Relaxed structures from a DFT study of a free-standing (111) film of 6 cation layers cut from polar orthorhombic (Pca21) HfO2; polar axis c, with 1 × (OH⁻ added on the positive face and H⁺ added on the negative face), doped with 1 La for Hf and 1 interstitial H per 45 Å² cell

They can include metastable forms, forms that only their symmetry keeps from distorting, and reference structures, such as a clean host or a free molecule. Many lattices were held, and may come from another functional. Learned potentials proposed many of the starting structures, and made any amorphous part.

A film (3 H, 23 Hf, 1 La and 49 O atoms), relaxed in r2SCAN+rVV10:
76
Lattice="7.1084 0 0 3.5377 6.319 0 0 0 32.6" pbc="T T F"
H 5.657 5.26 6.98
O 5.657 4.513 7.588
O 0.745 0.304 8.054
O 8.684 5.633 8.069
O 3.64 2.501 8.24
Hf 3.597 4.822 8.722
Hf 5.23 1.241 8.987
Hf 1.833 1.684 8.995
O 6.868 2.535 8.989
Hf 7.147 4.582 9.098
O 3.345 0.274 9.615
O 9.059 3.683 9.768
O 5.031 4.608 10.078
O 9.869 6.292 10.231
O 4.626 2.001 10.901
O 1.586 1.373 10.999
O 7.217 4.574 11.279
Hf 3.467 0.42 11.752
Hf 8.785 3.314 11.927
Hf 5.337 3.649 11.869
Hf 7.14 0.188 12.05
O 3.343 4.42 12.186
O 6.929 2.249 12.548
O 5.458 5.696 12.741
O 5.137 0.148 12.855
O 2.845 1.955 13.097
O 8.146 4.002 13.868
O 5.142 3.365 13.956
O 7.216 0.258 14.275
Hf 6.999 2.417 14.679
Hf 8.894 5.648 14.788
Hf 5.214 5.295 14.883
O 3.365 0.099 15.032
Hf 3.564 2.202 14.981
O 3.352 4.247 15.494
O 5.43 1.379 15.655
O 1.578 2.132 15.784
O 6.39 3.962 16.051
O 4.591 5.995 16.823
O 8.684 5.373 16.881
O 3.643 2.254 17.211
Hf 3.422 4.414 17.615
Hf 1.78 1.332 17.746
Hf 5.211 0.974 17.799
Hf 7.112 4.206 17.921
O 6.899 2.094 17.959
O 6.895 6.242 18.436
O 8.964 3.387 18.595
O 5.118 4.126 18.701
O 9.928 5.965 18.991
O 4.612 1.654 19.739
O 1.578 1.066 19.843
O 7.172 4.246 20.174
Hf 3.452 0.099 20.572
Hf 5.306 3.327 20.622
Hf 8.745 2.957 20.783
O 3.334 4.09 20.881
Hf 10.553 6.198 20.876
O 6.845 1.92 21.358
O 5.362 5.419 21.544
O 8.641 6.081 21.693
O 2.917 1.649 21.921
O 5.128 3.123 22.712
O 8.239 3.491 22.745
O 0.132 0.099 23.269
Hf 6.86 2.117 23.478
Hf 5.1 5.017 23.589
Hf 3.448 2.067 23.807
O 2.962 0.036 24.141
La 8.688 5.312 24.093
O 5.212 1.383 24.557
O 3.581 4.024 24.571
O 1.498 2.064 24.847
O 6.514 3.845 24.834
H 1.535 1.27 25.391
H 6.108 3.468 25.62

A film (3 H, 23 Hf, 1 La and 49 O atoms), relaxed in r2SCAN+rVV10:
76
Lattice="7.1084 0 0 3.5377 6.319 0 0 0 32.8" pbc="T T F"
H 5.644 5.265 6.991
O 5.644 4.516 7.598
O 0.734 0.308 8.06
O 8.67 5.638 8.08
O 3.624 2.505 8.25
Hf 3.582 4.828 8.732
Hf 5.214 1.246 8.999
Hf 1.818 1.688 9.006
O 6.854 2.539 9
Hf 7.132 4.586 9.108
O 3.33 0.278 9.627
O 9.044 3.688 9.779
O 5.016 4.611 10.088
O 9.857 6.297 10.241
O 4.611 2.006 10.912
O 1.571 1.379 11.011
O 7.202 4.579 11.289
Hf 3.451 0.425 11.764
Hf 8.769 3.32 11.937
Hf 5.322 3.655 11.879
Hf 7.125 0.193 12.063
O 3.328 4.426 12.197
O 6.913 2.255 12.558
O 5.443 5.701 12.752
O 5.122 0.153 12.867
O 2.831 1.961 13.107
O 8.127 4.009 13.878
O 5.128 3.37 13.968
O 7.202 0.265 14.286
Hf 6.981 2.425 14.689
Hf 8.879 5.652 14.799
Hf 5.2 5.3 14.897
O 3.348 0.107 15.044
Hf 3.556 2.209 14.988
O 3.335 4.253 15.502
O 5.416 1.38 15.665
O 1.564 2.142 15.787
O 6.37 3.968 16.07
O 4.569 6 16.831
O 8.661 5.366 16.89
O 3.632 2.265 17.216
Hf 3.405 4.419 17.628
Hf 1.766 1.346 17.731
Hf 5.196 0.976 17.81
Hf 7.103 4.207 17.946
O 6.883 2.102 17.959
O 6.867 6.256 18.434
O 8.959 3.379 18.624
O 5.101 4.138 18.731
O 9.895 5.963 18.984
O 1.537 1.066 19.823
O 4.599 1.662 19.757
O 7.178 4.262 20.193
Hf 3.41 0.124 20.56
Hf 5.3 3.345 20.653
Hf 8.744 2.954 20.834
Hf 3.526 6.242 20.838
O 3.306 4.116 20.927
O 6.828 1.977 21.368
O 5.366 5.393 21.506
O 8.642 6.058 21.67
O 2.818 1.596 21.903
O 5.11 3.162 22.769
O 8.273 3.499 22.948
O 0.127 0.104 23.015
Hf 6.772 2.106 23.539
Hf 5.07 5.009 23.604
Hf 8.832 5.471 23.599
O 6.812 5.869 24.031
La 3.273 2.068 24.116
O 5.349 0.986 24.492
O 3.269 4.462 24.536
O 5.969 3.563 24.991
O 1.066 1.686 25.104
H 6.54 3.874 25.696
H 7.74 1.198 25.809

A film (3 H, 23 Hf, 1 La and 49 O atoms), relaxed in r2SCAN+rVV10:
76
Lattice="7.1084 0 0 3.5377 6.319 0 0 0 33" pbc="T T F"
H 5.629 5.231 7.009
O 5.627 4.483 7.616
O 0.718 0.274 8.086
O 8.653 5.602 8.09
O 3.609 2.474 8.265
Hf 3.567 4.79 8.745
Hf 5.198 1.214 9.008
Hf 1.803 1.656 9.029
O 6.839 2.506 9.016
Hf 7.118 4.555 9.127
O 3.319 0.247 9.646
O 9.031 3.657 9.801
O 4.997 4.573 10.108
O 9.831 6.254 10.249
O 4.611 1.972 10.928
O 1.563 1.354 11.032
O 7.185 4.545 11.304
Hf 3.45 0.401 11.791
Hf 5.309 3.624 11.902
Hf 8.755 3.296 11.962
Hf 7.1 0.146 12.058
O 3.32 4.385 12.215
O 6.899 2.209 12.546
O 5.423 5.68 12.748
O 5.105 0.113 12.91
O 2.843 1.938 13.13
O 8.042 4.007 13.897
O 5.147 3.345 14.023
O 7.174 0.216 14.269
Hf 7 2.328 14.639
Hf 5.144 5.28 14.878
Hf 8.856 5.61 14.883
Hf 3.525 2.173 15.046
O 3.326 0.035 15.131
O 3.235 4.202 15.465
O 5.45 1.361 15.744
O 1.56 2.084 15.686
O 6.37 3.906 16.2
H 5.757 3.238 16.56
O 4.531 5.793 16.75
O 8.642 5.378 17.038
O 3.767 2.415 17.293
Hf 3.404 4.439 17.776
La 1.645 1.26 17.937
Hf 5.167 1.018 18.024
O 6.658 2.341 18.177
Hf 7.144 4.315 18.271
O 7.041 6.29 18.794
O 8.959 3.555 18.905
O 5.079 4.346 18.979
O 10.101 6.155 19.102
O 4.603 1.772 19.989
O 1.624 1.188 20.275
O 7.15 4.332 20.436
Hf 3.441 0.226 20.881
Hf 5.297 3.42 20.931
Hf 0.037 0.016 21.087
Hf 8.742 3.112 21.103
O 3.332 4.232 21.153
O 6.856 2.03 21.666
O 5.402 5.492 21.812
O 8.702 6.165 21.88
O 2.956 1.8 22.25
O 5.141 3.235 23.039
O 8.121 3.784 23.001
O 0.105 0.095 23.348
Hf 8.861 5.536 23.818
Hf 6.971 2.179 23.857
Hf 5.129 5.059 23.879
Hf 3.423 2.068 24.146
O 6.853 6.112 24.162
O 5.281 1.186 24.644
O 3.269 4.212 24.6
O 1.564 1.851 24.857
O 6.224 3.714 25.222
H 6.724 3.994 25.991

A film (3 H, 23 Hf, 1 La and 49 O atoms), relaxed in r2SCAN+rVV10:
76
Lattice="7.1084 0 0 3.5377 6.319 0 0 0 33" pbc="T T F"
H 5.682 5.21 7.019
O 5.69 4.462 7.627
O 0.717 0.224 8.111
O 8.722 5.52 8.108
O 3.684 2.436 8.281
Hf 3.623 4.713 8.768
Hf 5.301 1.144 9.014
Hf 1.854 1.604 9.015
O 6.909 2.471 8.989
Hf 7.177 4.507 9.136
O 3.383 0.208 9.626
O 9.097 3.592 9.831
O 5.07 4.525 10.115
O 9.864 6.188 10.307
O 4.734 1.909 10.922
O 1.549 1.271 10.979
O 7.242 4.503 11.337
Hf 3.529 0.346 11.755
Hf 5.363 3.591 11.907
Hf 8.811 3.221 11.96
Hf 7.153 0.151 12.118
O 3.379 4.363 12.274
O 6.975 2.223 12.637
O 5.473 5.664 12.773
O 2.894 1.855 12.924
O 5.164 0.072 12.987
O 5.289 3.428 14.02
O 8.377 3.831 14.083
O 0.196 0.324 14.397
Hf 6.968 2.442 14.843
Hf 5.239 5.265 14.911
Hf 8.912 5.651 14.952
La 3.415 2.274 15.057
O 6.937 6.234 15.128
O 3.403 4.495 15.772
O 5.579 1.27 15.968
O 1.31 2.227 16.248
O 6.224 3.961 16.28
H 0.371 0.36 16.532
O 8.591 5.348 17.126
O 4.529 6.164 17.083
O 3.612 2.341 17.55
Hf 3.34 4.444 17.894
Hf 5.152 0.999 18.056
Hf 1.783 1.51 18.126
Hf 7.011 4.231 18.129
O 6.795 2.172 18.373
O 6.807 6.308 18.674
O 8.907 3.464 18.913
O 5.031 4.263 18.98
O 9.868 6.014 19.236
O 4.523 1.708 20.041
O 1.526 1.14 20.157
O 7.102 4.325 20.413
Hf 3.361 0.149 20.817
Hf 5.257 3.373 20.925
Hf 8.654 3.075 21.115
Hf 10.58 6.281 21.114
O 3.265 4.157 21.173
O 6.805 1.978 21.667
O 5.316 5.451 21.793
O 8.599 6.118 21.903
O 2.796 1.701 22.231
O 5.052 3.164 23.017
O 8.017 3.736 23.004
O 7.119 0.036 23.362
Hf 8.757 5.482 23.829
Hf 6.879 2.121 23.865
Hf 5.032 4.988 23.866
Hf 3.314 1.994 24.118
O 6.744 6.052 24.183
O 5.178 1.133 24.638
O 3.177 4.143 24.579
O 1.467 1.809 24.865
O 6.119 3.653 25.217
H 6.618 3.948 25.981

A film (3 H, 23 Hf, 1 La and 49 O atoms), relaxed in r2SCAN+rVV10:
76
Lattice="7.1084 0 0 3.5377 6.319 0 0 0 33" pbc="T T F"
H 5.558 5.236 7.021
O 5.578 4.465 7.601
O 0.718 0.266 8.078
O 8.628 5.622 8.091
O 3.572 2.465 8.263
Hf 3.539 4.8 8.76
Hf 5.156 1.224 9.021
Hf 1.777 1.65 9.031
O 6.804 2.494 9.003
Hf 7.08 4.54 9.083
O 3.277 0.224 9.609
O 8.984 3.662 9.763
O 4.95 4.568 10.134
O 9.824 6.278 10.254
O 4.473 2 10.933
O 1.565 1.348 11.062
O 7.144 4.537 11.252
Hf 3.435 0.32 11.713
Hf 8.674 3.296 11.915
Hf 5.267 3.61 11.952
Hf 7.056 0.151 12.104
O 3.264 4.348 12.283
O 6.776 2.192 12.484
O 5.083 0.11 12.772
O 5.442 5.67 12.818
O 2.762 1.906 13.257
H 2.15 1.236 13.615
O 7.984 3.831 13.76
O 5.072 3.354 14.094
O 7.319 0.417 14.343
Hf 6.944 2.433 14.815
La 8.74 5.544 14.987
Hf 5.15 5.333 15.088
O 3.106 0.335 15.247
Hf 3.589 2.305 15.318
O 3.494 4.281 15.853
O 5.407 1.531 15.95
O 1.522 2.367 16.01
O 6.519 4.135 16.165
O 4.563 6.114 17.038
O 8.687 5.473 17.307
O 3.598 2.324 17.482
Hf 3.421 4.533 17.947
Hf 1.735 1.443 17.968
Hf 5.204 1.082 18.094
O 6.883 2.226 18.196
Hf 7.113 4.31 18.158
O 3.309 0.04 18.7
O 8.958 3.481 18.885
O 5.131 4.211 18.959
O 9.999 6.123 19.266
O 4.617 1.766 20.028
O 1.586 1.201 20.104
O 7.175 4.377 20.403
Hf 3.417 0.22 20.801
Hf 5.333 3.433 20.94
Hf 0.021 0.036 21.131
Hf 8.738 3.118 21.059
O 3.346 4.212 21.139
O 6.882 2.046 21.66
O 5.394 5.507 21.79
O 8.669 6.185 21.89
O 2.866 1.764 22.206
O 5.123 3.228 23.022
O 8.097 3.795 22.985
O 0.088 0.1 23.365
Hf 8.824 5.542 23.809
Hf 6.963 2.19 23.861
Hf 5.106 5.051 23.872
Hf 3.391 2.06 24.1
O 6.816 6.12 24.174
O 5.251 1.201 24.623
O 3.252 4.204 24.572
O 1.548 1.871 24.858
O 6.205 3.719 25.215
H 6.706 4.013 25.979

A film (3 H, 23 Hf, 1 La and 49 O atoms), relaxed in r2SCAN+rVV10:
76
Lattice="7.1084 0 0 3.5377 6.319 0 0 0 33" pbc="T T F"
H 5.685 5.236 7.015
O 5.679 4.492 7.627
O 0.756 0.285 8.104
O 8.708 5.608 8.109
O 3.656 2.476 8.28
Hf 3.605 4.8 8.756
Hf 5.246 1.219 9.037
O 6.881 2.514 9.049
Hf 1.853 1.658 9.051
Hf 7.171 4.561 9.139
O 3.362 0.249 9.661
O 9.079 3.657 9.813
O 5.047 4.584 10.108
O 9.878 6.267 10.286
O 4.625 1.981 10.942
O 1.609 1.346 11.058
O 7.242 4.559 11.312
Hf 3.488 0.399 11.814
Hf 5.353 3.638 11.878
Hf 8.803 3.292 11.987
Hf 7.162 0.151 12.103
O 3.361 4.394 12.226
O 6.919 2.226 12.542
O 5.478 5.652 12.777
O 5.154 0.145 12.942
O 2.859 1.932 13.164
O 8.089 4.003 13.892
O 5.143 3.3 13.993
O 0.154 0.246 14.32
Hf 6.926 2.374 14.636
Hf 5.251 5.209 14.949
Hf 8.914 5.621 14.885
Hf 3.669 2.144 15.042
O 3.342 0.091 15.123
O 3.235 4.149 15.47
O 5.48 1.324 15.726
O 1.572 2.198 15.757
H 8.808 3.146 15.944
O 6.489 3.914 16.101
O 4.557 5.758 16.752
O 8.695 5.372 17
O 3.739 2.329 17.273
Hf 3.419 4.378 17.792
Hf 5.171 0.974 18.016
La 1.662 1.169 18.017
Hf 7.067 4.222 18.111
O 6.682 2.245 18.188
O 8.926 3.503 18.815
O 7.064 6.182 18.78
O 5.087 4.27 18.959
O 10.125 6.083 19.101
O 4.6 1.689 19.972
O 1.64 1.109 20.293
O 7.152 4.239 20.424
Hf 3.461 0.115 20.866
Hf 5.321 3.332 20.921
Hf 8.736 3.049 21.087
O 3.339 4.139 21.111
Hf 3.582 6.244 21.086
O 6.858 1.937 21.658
O 5.407 5.401 21.801
O 8.714 6.067 21.873
O 2.973 1.71 22.241
O 5.152 3.151 23.026
O 8.135 3.692 22.99
O 0.113 0.001 23.34
Hf 6.979 2.087 23.846
Hf 8.871 5.444 23.816
Hf 5.139 4.969 23.872
Hf 3.43 1.975 24.129
O 6.863 6.017 24.155
O 5.29 1.095 24.63
O 3.278 4.122 24.592
O 1.57 1.757 24.844
O 6.234 3.62 25.213
H 6.732 3.896 25.985

A film (3 H, 23 Hf, 1 La and 49 O atoms), relaxed in r2SCAN+rVV10:
76
Lattice="7.1084 0 0 3.5377 6.319 0 0 0 33" pbc="T T F"
H 5.657 5.285 7.011
O 5.655 4.537 7.618
O 0.742 0.332 8.089
O 8.677 5.664 8.11
O 3.625 2.525 8.281
Hf 3.579 4.857 8.753
Hf 5.212 1.272 9.041
Hf 1.823 1.707 9.045
O 6.852 2.561 9.041
Hf 7.137 4.609 9.133
O 3.332 0.295 9.663
O 9.045 3.71 9.809
O 5.02 4.636 10.103
O 6.331 0.001 10.273
O 4.597 2.026 10.948
O 1.578 1.4 11.05
O 7.206 4.601 11.317
Hf 3.454 0.436 11.81
Hf 5.318 3.692 11.884
Hf 8.768 3.341 11.969
Hf 7.132 0.197 12.103
O 3.328 4.439 12.213
O 6.888 2.276 12.548
O 5.444 5.715 12.787
O 5.132 0.148 12.907
O 2.818 1.977 13.152
O 8.112 4.026 13.925
O 5.115 3.407 13.977
O 7.234 0.305 14.342
Hf 6.877 2.438 14.635
Hf 8.882 5.665 14.873
Hf 3.587 2.235 15.007
Hf 5.214 5.303 15.008
O 3.331 0.13 15.111
O 3.352 4.276 15.54
O 5.378 1.389 15.566
O 1.491 2.22 15.81
H 8.67 3.145 16.109
O 6.334 3.921 16.163
O 4.626 6.029 16.939
O 8.644 5.162 16.954
O 3.432 2.307 17.195
Hf 3.468 4.407 17.796
La 5.266 1.106 17.997
Hf 1.832 1.287 18.036
O 7.178 2.19 18.091
Hf 7.152 4.209 18.14
O 6.812 6.184 18.732
O 5.142 3.863 18.821
O 1.986 3.44 18.921
O 10.2 5.892 19.204
O 1.613 1.105 20.114
O 4.516 1.66 20.191
O 7.159 4.226 20.367
Hf 3.41 0.087 20.851
Hf 5.326 3.307 20.964
Hf 8.753 3.013 21.066
Hf 3.556 6.211 21.121
O 3.355 4.089 21.229
O 6.873 1.907 21.643
O 5.387 5.37 21.788
O 8.68 6.014 21.879
O 2.79 1.615 22.267
O 5.121 3.079 23.035
O 8.063 3.668 22.99
O 3.629 6.282 23.372
Hf 8.827 5.399 23.816
Hf 6.958 2.046 23.862
Hf 5.095 4.901 23.883
Hf 3.368 1.912 24.13
O 6.805 5.973 24.177
O 5.244 1.049 24.623
O 3.239 4.066 24.583
O 1.529 1.746 24.895
O 6.184 3.57 25.228
H 6.691 3.86 25.989

A film (3 H, 23 Hf, 1 La and 49 O atoms), relaxed in r2SCAN+rVV10:
76
Lattice="7.1084 0 0 3.5377 6.319 0 0 0 33.2" pbc="T T F"
H 6.568 4.63 6.981
O 6.051 4.676 7.789
H 5.116 5.853 7.95
O 0.873 0.101 8.42
O 3.281 2.69 8.529
O 8.727 5.387 8.452
La 5.234 1.414 9.144
O 7.19 2.568 9.082
Hf 3.361 4.704 9.322
Hf 1.825 1.682 9.501
Hf 7.194 4.554 9.566
O 3.274 0.23 10.06
O 5.13 4.231 10.271
O 9.054 3.666 10.434
O 10.025 6.245 10.662
O 1.547 1.39 11.52
O 4.522 1.994 11.488
O 7.16 4.566 11.774
Hf 3.427 0.418 12.221
Hf 5.295 3.643 12.335
Hf 8.747 3.303 12.5
Hf 7.086 0.202 12.552
O 3.331 4.419 12.647
O 6.865 2.252 13.056
O 5.39 5.694 13.2
O 5.095 0.098 13.339
O 2.768 1.937 13.639
O 5.088 3.356 14.448
O 8.09 3.997 14.403
O 7.167 0.256 14.784
Hf 6.935 2.412 15.193
Hf 8.842 5.652 15.303
Hf 5.16 5.284 15.374
O 3.309 0.086 15.53
Hf 3.512 2.199 15.495
O 3.298 4.243 15.999
O 5.374 1.368 16.166
O 1.519 2.132 16.299
O 6.315 3.949 16.561
O 4.547 5.982 17.325
O 8.621 5.363 17.391
O 3.588 2.245 17.722
Hf 3.373 4.407 18.13
Hf 1.722 1.33 18.237
Hf 5.156 0.963 18.318
Hf 7.048 4.193 18.43
O 6.844 2.084 18.463
O 6.832 6.239 18.942
O 8.907 3.378 19.108
O 5.058 4.11 19.231
O 9.884 5.958 19.485
O 1.532 1.065 20.348
O 4.561 1.639 20.268
O 7.116 4.247 20.659
Hf 3.367 0.092 21.054
Hf 5.266 3.304 21.181
Hf 8.677 2.989 21.306
O 3.277 4.086 21.401
Hf 3.489 6.216 21.35
O 6.824 1.91 21.897
O 5.33 5.382 22.029
O 8.612 6.058 22.134
O 2.815 1.636 22.448
O 8.042 3.661 23.225
O 5.067 3.097 23.265
O 3.564 6.286 23.597
Hf 6.903 2.056 24.097
Hf 5.047 4.924 24.108
Hf 8.771 5.409 24.052
Hf 3.336 1.928 24.344
O 6.761 5.988 24.406
O 3.195 4.073 24.814
O 5.195 1.067 24.87
O 1.491 1.735 25.094
O 6.15 3.59 25.451
H 6.647 3.879 26.219

A film (3 H, 23 Hf, 1 La and 49 O atoms), relaxed in r2SCAN+rVV10:
76
Lattice="7.1084 0 0 3.5377 6.319 0 0 0 33" pbc="T T F"
H 6.203 3.873 6.994
H 5.384 6.29 7.355
O 5.957 4.572 7.606
O 1.151 0.496 7.795
O 8.525 5.805 8.318
O 3.533 2.326 8.431
La 3.539 4.741 8.662
O 6.861 2.437 9.038
Hf 5.127 1.27 9.321
Hf 1.8 1.694 9.311
Hf 7.109 4.563 9.376
O 3.266 0.249 9.984
O 8.908 3.645 10.019
O 5.178 4.459 10.223
O 6.443 0.13 10.436
O 4.54 2.024 11.215
O 1.556 1.416 11.339
O 7.214 4.611 11.627
Hf 3.409 0.437 12.085
Hf 5.31 3.694 12.125
Hf 8.747 3.338 12.238
Hf 7.085 0.234 12.321
O 3.315 4.455 12.352
O 6.866 2.29 12.84
O 5.383 5.716 13.014
O 5.116 0.167 13.14
O 2.797 1.996 13.424
O 5.091 3.406 14.246
O 8.131 4.026 14.178
O 7.177 0.294 14.574
Hf 6.951 2.455 14.969
Hf 8.855 5.688 15.093
Hf 5.168 5.326 15.179
O 3.324 0.128 15.302
Hf 3.527 2.245 15.288
O 3.31 4.286 15.801
O 5.387 1.414 15.957
O 1.53 2.165 16.085
O 6.343 3.993 16.346
O 4.561 6.023 17.123
O 8.633 5.41 17.182
O 3.598 2.288 17.515
Hf 3.382 4.452 17.928
Hf 1.733 1.376 18.029
Hf 5.168 1.009 18.107
Hf 7.06 4.238 18.221
O 6.856 2.129 18.257
O 6.844 6.283 18.734
O 8.917 3.423 18.9
O 5.071 4.152 19.021
O 9.893 6.003 19.277
O 1.543 1.11 20.14
O 4.572 1.684 20.059
O 7.128 4.291 20.451
Hf 3.379 0.137 20.844
Hf 5.278 3.348 20.972
Hf 8.689 3.033 21.099
Hf 10.609 6.26 21.142
O 3.289 4.13 21.19
O 6.836 1.954 21.689
O 5.342 5.426 21.819
O 8.623 6.101 21.925
O 2.825 1.679 22.239
O 8.054 3.705 23.017
O 5.077 3.14 23.056
O 0.038 0.01 23.387
Hf 8.781 5.452 23.843
Hf 6.914 2.099 23.889
Hf 5.059 4.967 23.898
Hf 3.346 1.972 24.135
O 6.772 6.031 24.198
O 3.206 4.117 24.605
O 5.206 1.11 24.66
O 1.502 1.778 24.884
O 6.16 3.633 25.242
H 6.661 3.927 26.006

A film (3 H, 23 Hf, 1 La and 49 O atoms), relaxed in r2SCAN+rVV10:
76
Lattice="7.1084 0 0 3.5377 6.319 0 0 0 32.9" pbc="T T F"
H 6.087 5.401 7
H 7.496 1.141 7.155
O 5.96 4.613 7.539
O 1.031 0.584 7.608
O 8.535 5.791 8.205
O 3.528 2.298 8.318
La 3.575 4.712 8.527
O 6.825 2.441 8.949
Hf 5.116 1.247 9.224
Hf 1.798 1.675 9.203
Hf 7.105 4.541 9.259
O 3.245 0.226 9.868
O 8.921 3.601 9.898
O 5.165 4.423 10.119
O 6.442 0.101 10.325
O 4.527 1.991 11.114
O 1.547 1.388 11.229
O 7.215 4.585 11.511
Hf 3.399 0.406 11.978
Hf 5.306 3.664 12.016
Hf 8.741 3.308 12.127
Hf 7.077 0.203 12.21
O 3.307 4.424 12.247
O 6.858 2.261 12.728
O 5.376 5.683 12.903
O 5.108 0.138 13.031
O 2.786 1.963 13.316
O 5.083 3.374 14.137
O 8.122 3.996 14.067
O 7.17 0.263 14.464
Hf 6.945 2.423 14.858
Hf 8.848 5.657 14.982
Hf 5.16 5.294 15.07
O 3.317 0.096 15.192
Hf 3.52 2.214 15.179
O 3.303 4.255 15.691
O 5.381 1.383 15.848
O 1.523 2.135 15.976
O 6.337 3.962 16.236
O 4.555 5.992 17.013
O 8.626 5.379 17.072
O 3.592 2.257 17.405
Hf 3.376 4.421 17.817
Hf 1.726 1.345 17.919
Hf 5.162 0.978 17.997
O 6.85 2.098 18.147
Hf 7.054 4.207 18.111
O 6.838 6.252 18.624
O 8.911 3.392 18.789
O 5.065 4.121 18.91
O 9.888 5.972 19.166
O 4.566 1.653 19.949
O 1.537 1.079 20.029
O 7.122 4.26 20.341
Hf 3.373 0.106 20.734
Hf 5.272 3.317 20.861
Hf 8.682 3.002 20.988
Hf 3.495 6.23 21.031
O 3.283 4.098 21.078
O 6.83 1.923 21.578
O 5.335 5.396 21.708
O 8.618 6.07 21.814
O 2.82 1.649 22.128
O 5.071 3.11 22.945
O 8.049 3.674 22.906
O 3.57 6.298 23.276
Hf 8.776 5.421 23.732
Hf 6.908 2.068 23.777
Hf 5.053 4.937 23.788
Hf 3.34 1.941 24.024
O 6.767 6.001 24.083
O 5.2 1.079 24.547
O 3.201 4.087 24.498
O 1.496 1.746 24.773
O 6.156 3.603 25.133
H 6.653 3.893 25.9
